First-principles data

## wurtzite Ga0.75Sc0.25N doped with 16.7% La on the cation sites, stress-free, one quasi-random Ga28Sc12La8N48 cell
r²SCAN+rVV10 results
remark: not checked against measurements
basal-plane static dielectric constant at fixed strain: 13.88
ε_∥(0) for E ∥ c at fixed strain: 16.99

## wurtzite GaN co-doped with Zn (8.33% of cation sites) and Si (8.33% of cation sites), stress-free, one quasi-random Ga40Zn4Si4N48 cell
GGA-PBEsol results
remark: not checked against measurements
basal-plane static dielectric constant at fixed strain: 10.40
ε_∥(0) for E ∥ c at fixed strain: 11.59

## wurtzite BeO doped with 4.17% Zn on the cation sites, stress-free, one quasi-random Be46Zn2O48 cell
r²SCAN+rVV10 results
remark: not checked against measurements
basal-plane static dielectric constant at fixed strain: 6.86
ε_∥(0) for E ∥ c at fixed strain: 7.62
ion-clamped dielectric constant perpendicular to c: 3.00
ε∞ (E ∥ c): 3.06

## wurtzite AlN co-doped with Be (16.7% of cation sites) and Zr (16.7% of cation sites), stress-free, one quasi-random Al32Be8Zr8N48 cell
LDA results
basal-plane static dielectric constant at fixed strain: 10.95
ε_∥(0) for E ∥ c at fixed strain: 16.89

## wz-Zn0.67Mg0.33O with Al and compensating vacancies on 8.33% and 4.17% of the cation lattice sites, respectively, stress-free, one quasi-random Zn26Mg16Al4O48 cell
r²SCAN results
remark: not checked against measurements
basal-plane static dielectric constant at fixed strain: 7.27
ε_∥(0) for E ∥ c at fixed strain: 8.78

## wurtzite GaN doped with 4.17% B on the cation sites, (0001) film at +3% biaxial strain, one quasi-random Ga46B2N48 cell
GGA-PBEsol results
remark: not checked against measurements
basal-plane static dielectric constant at fixed strain: 11.40
ε_∥(0) for E ∥ c at fixed strain: 11.65

## wz-Al0.75Sc0.25N with Zr and compensating vacancies on 6.25% and 2.08% of the cation lattice sites, respectively, (0001) film at 0% biaxial strain, one quasi-random Al32Sc12Zr3N48 cell
GGA-PBEsol results
remark: not checked against measurements
basal-plane static dielectric constant at fixed strain: 10.22
ε_∥(0) for E ∥ c at fixed strain: 16.32

## wurtzite GaN with Li on 4.17% of the cation sites and Nb on 4.17% of the cation sites, stress-free, one quasi-random Ga44Li2Nb2N48 cell
HSE results
remark: not checked against measurements
basal-plane static dielectric constant at fixed strain: 9.92
ε_∥(0) for E ∥ c at fixed strain: 11.40